DFT results

With MS-B86bl, we obtain for Cu3Ag3O2 in P1 (remark: doubtful: it includes the strain energy of another functional's geometry) an Ag3O–Cu3O mixing energy (P-31m endmembers as reference) of 20.64 meV/atom.